Calculated properties

We ran r2SCAN on the (100) surface of Mg4ZnO5 (space group C2/m) (17.2 Å film) and found that its VBM depth below vacuum is 4.44 eV.
We ran LDA on a nanosheet of GaIn3Se3S (space group Cm, monoclinic) (2L) (remark: doubtful) and found that its VBM depth below vacuum is 5.87 eV.
When the (001) diamond-cubic Ge surface (space group Fd-3m, cubic) (film thickness: 11.5 Å, termination: H) is calculated with HSE06, the VBM depth below vacuum is 5.03 eV.
We ran PBE on the (11-20) Zn2HgMg2Te5 surface (space group R3m, rhombohedral) (4.5 Å thick) and found that its VBM depth below vacuum is 5.56 eV.